{"formula": "Na_i in amorphous Y2O3", "case": "total charge +1, sample mean over the set of cells", "xc": "r2SCAN meta-GGA", "remark": "a learned potential made the glass", "E_strain(IS) of the amorphous host, migration [eV]": -0.40}
{"formula": "interstitial K in a-Si:H with 10 at.% H", "case": "total charge +1, sample mean over the set of cells", "xc": "r2SCAN meta-GGA", "remark": "a learned potential made the glass", "E_strain(IS) of the amorphous host, migration [eV]": -0.49}